First-principles data

## tetragonal Ti2Nb2CN3 (P4/mmm, tetragonal)
SOGGA results
mean density of states in a window of roughly ±0.2 eV centred on EF: 0.426 states/eV per atom